r²SCAN+SOC predicts that a slab model of the (0001) surface of silver (approximately 7 Å thick, with Au on the outermost Ag sites) has an E_vac − EF of 4.93 eV.